Computed values

Compound, Symmetry, Case, Functional, Remark, Result
Nb4CuSi, P4/mcc, "Pd substituting for Cu, 1 in 8", r2SCAN+rVV10, -, density of states within about 0.4 eV of the Fermi level 0.822 states/eV per atom
FeCo5Zn2, I4/mmm, "(100) surface, 5.9 Å film", GGA-PBEsol, -, surface energy 2.32 J/m2
ScPdAg, Cmcm, -, MS-B86bl, -, density of states within about 0.2 eV of the Fermi level 0.464 states/eV per atom
Zr₂AuAg, I4/mmm, "substitutional In on the Au site, 1 in every 8 substituted", HSE, -, density of states within about 0.4 eV of the Fermi level 0.840 states/eV per atom
Sc₅InN₆, Pmmm, "neutral N vacancy (site 2 of 4), 24-atom host supercell", HSE, -, calculated widest gap near the Fermi level 0.812 eV; calculated gap between filled and empty levels 0.000 eV
AgGaTe2, R3m, "(11-20) surface, 8.9 Å film", HISS+SOC, -, ionization potential 5.67 eV
MgPrGa, P-62m, -, HSE, -, density of states within about 0.2 eV of the Fermi level 0.128 states/eV per atom; spin polarisation near the Fermi level 16.45 %; largest spin moment on one atom 2.016 μB
(010)-oriented double perovskite Ca₂ScOsO₆ surface, -, 11.2 Å thin film, r²SCAN, not the ground state, magnetic moment 0.30 μB/atom
vanadium, -, "(0001) surface slab, roughly 11 angstroms thick", HSE, -, calculated band gap 0.00 eV
(100)-oriented GaAl₄N₂P₃ surface, I-4m2, 7.2 Å thin film, HSE, -, calculated smallest direct gap 1.269 eV
Sr₃V₂AsO₇, Cm, near pair, vdW-DF-cx, -, calculated widest gap near the Fermi level 0.752 eV; calculated gap between filled and empty levels 0.465 eV
(010)-oriented CdHg₄SSe₄ surface, Imm2, 6.5 Å thin film, r²SCAN, -, mean distance to the nearest neighbour 2.591 Å; distance between the film's outermost nuclei 4.800 Å; shortest distance between two atoms 2.502 Å
CdHg3S4, I-42m, -, r²SCAN, -, lattice constant a 5.926 Å; lattice constant c 11.84 Å
LaH6P3O12, P3, "As substituting for P, 1 in 9", DFT-LDA, doubtful: it includes the strain energy of another functional's geometry, substitution energy 4.45 eV
In₈Al₁₅GeAs₂₀Sb₄, P3m1, -, HSE, doubtful, largest spin moment on one atom 0.082 μB
Ba2In6Sn, P-3m1, -, r²SCAN, -, volume 30.3 Å³/atom
Ba₃Mn₃Zn₃Se₈S, Cm, distant pair, DFT-LDA, not the ground state; doubtful: it includes the strain energy of another functional's geometry, interaction energy of the pair (negative for attraction) -0.182 eV
Ti4SnTe8, F-43m, "(001) surface, 16.9 Å film", SevenNet-l3i5 (machine-learned potential), -, surface energy 0.11 J/m2
La₂Ni₃P₄, P-4m2, "substitutional Mn on the Ni site (site 3 of 3), 1 in every 12 substituted", GGA-PBEsol, -, density of states within about 0.4 eV of the Fermi level 0.463 states/eV per atom; spin polarisation near the Fermi level -4.78 %; net spin moment of the cell 1.952 μB; largest spin moment on one atom 1.683 μB
(10-10)-oriented Mg₂PdGa₃ surface, P6₃/mmc, 9.0 Å thin film, HSE, -, work function 3.87 eV
FePS, P2₁/c, "substitutional Si on the P site, 25% Si-doped", GGA-PBEsol, "doubtful: the moment doesn't fit the electron count, so bands are partly filled on this k-mesh", net spin moment of the cell 0.572 μB; largest spin moment on one atom 0.187 μB
Sr₂SbSnP, P2₁/m, -, PET-OMat-S (machine-learned potential), -, shear modulus (Hill average) 12.43 GPa; Young's modulus (Hill average) 32.77 GPa; Poisson's ratio (Hill average) 0.318; longitudinal speed of sound in a polycrystal 3.279 km/s; transverse speed of sound in a polycrystal 1.693 km/s; elastic Debye temperature 173.8 K
LaYSeS, R3m, -, MS-PBEl, -, density of states within about 0.4 eV of the Fermi level 0.436 states/eV per atom
(11-20)-oriented KInH surface, R-3m, 7.6 Å thin film, r²SCAN, -, calculated band gap 0.00 eV